Computed values

1. NpBr$_3$F (Ima2): r²SCAN+rVV10 total magnetic moment per atom 0.60 μB/atom
2. Ti$_2$Cr$_3$Si (R$\bar{3}$m): r²SCAN mean atomic volume 13.2 A^3/atom
3. Na3Rh3PuS8 (R-3m): r²SCAN magnitude of m$_s$(Pu) with SOC 3.79 μ_B
4. Ba2Sb2S5 (Ima2): r²SCAN+rVV10 ⟨V$_{Bader}$⟩(Ba) 28.1 Å3, ⟨V$_{Bader}$⟩(Sb) 24.7 Å3, ⟨V$_{Bader}$⟩(S) 32.5 Å3
5. Ti$_5$Mo$_4$In (P4/mmm): r²SCAN bare conduction-electron plasma energy E$_p$ 5.11 eV, smallest eigenvalue of the unscreened plasma frequency tensor 2.70 eV, lowest bulk plasmon energy 11.10 eV, quasi-static Q$_{LSPR}$ (−ε$_1$/ε$_2$) at 633 nm 0.04, solar absorptance at zero transmittance 37 %, visible transmittance T$_{vis}$ at a film thickness of 10 nm 23 %
6. MgPt$_2$Au (P4/mmm): r²SCAN stiffness coefficient c$_{11}$ 230 GPa, stiffness coefficient c$_{12}$ 157 GPa, stiffness coefficient c$_{13}$ 145 GPa, stiffness coefficient c$_{33}$ 233 GPa, stiffness coefficient c$_{44}$ 79.0 GPa, stiffness coefficient c$_{66}$ 96.4 GPa
7. Y$_3$AlO$_6$ (R$\bar{3}$): r²SCAN shifted to the HSE06 gap long-wavelength refractive index 1.87, ε$_∞$ 3.48, optical constant n at 589 nm 1.89, long-wavelength Δn 0.006, double refraction for 589 nm light 0.006, Abbe number 51
8. rhombohedral silver fulminate (AgCNO): r²SCAN shifted to the HSE06 gap photon energy hν at the 1 per micron onset of direct absorption 4.30 eV, computed absorption edge offset above E$_g$ 0.01 eV, photon energy hν at the 10 per micron onset of direct absorption 4.62 eV, direct contribution to the absorption coefficient at 589 nm 0.00 per μm, ideal solar cell efficiency η (thickness L = 0.5 μm, direct absorption) 0.0 %
9. Sc$_2$MgAg$_3$ (P$\bar{3}$m1): r²SCAN ⟨V$_{Bader}$⟩(Sc) 11.9 Å3, ⟨V$_{Bader}$⟩(Mg) 6.6 Å3, ⟨V$_{Bader}$⟩(Ag) 28.4 Å3
10. NaGaTeO$_5$ (C2/c): r²SCAN ⟨V$_{Bader}$⟩(Na) 8.5 Å3, ⟨V$_{Bader}$⟩(Ga) 8.7 Å3, ⟨V$_{Bader}$⟩(Te) 8.3 Å3, ⟨V$_{Bader}$⟩(O) 14.7 Å3
11. C16H14N2O5 (P-1): r²SCAN+rVV10 shifted to the HSE06 gap long-wavelength refractive index 2.24, ε$_∞$ 5.00, optical constant n at 589 nm 3.04, long-wavelength Δn 1.348, double refraction for 589 nm light 2.599, photon energy hν at the 1 per micron onset of direct absorption 1.71 eV
12. BaCaMg2Au4 (R-3m): r²SCAN Ba 5p orbital occupancy per atom 6.0, mean energy of the filled barium 5p states measured from the Fermi level -14.01 eV, Au 5d orbital occupancy per atom 9.8, mean energy of the filled gold 5d states measured from the Fermi level -4.82 eV
13. Ca4As2S (I-42d): r²SCAN As 4s orbital occupancy per atom 1.8, centre of gravity of the occupied As 4s states with respect to the top of the valence band -9.49 eV, As 4p orbital occupancy per atom 5.0, centre of gravity of the occupied As 4p states with respect to the top of the valence band -1.33 eV, S 3p orbital occupancy per atom 5.4, centre of gravity of the occupied S 3p states with respect to the top of the valence band -3.16 eV
14. Ca$_3$Ni$_3$(AsO$_4$)$_4$ (P2$_1$/c): r²SCAN+U total magnetic moment per atom 0.00 μB/atom
15. MgVFe$_4$ (F$\bar{4}$3m): r²SCAN bulk modulus 121 GPa
16. AlSnO$_3$ (P$\bar{3}$1m): r²SCAN shifted to the HSE06 gap long-wavelength refractive index 1.89, ε$_∞$ 3.56, optical constant n at 589 nm 1.94, long-wavelength Δn 0.157, double refraction for 589 nm light 0.207, Abbe number 20